DFT results

formula & case & method & remark & quadrupole interaction constant C_Q of the ⁷¹Ga nucleus [MHz] \\
\hline
amorphous InGaZnO$_{4}$ with a low mass density of 5.24 g cm⁻³ & Ga atom (bonded to 4 O; 3.51 Å from the defect) at interstitial H (charge -1; as H on metal; nearest metals Ga at 1.6 Å, Zn at 2.4 Å, Zn at 2.4 Å, Zn at 2.8 Å and In at 3.0 Å) & HSE06 on r²SCAN geometries & such values missed their lab check; a learned potential made the glass; usually not the lowest form at this charge & 24.0 \\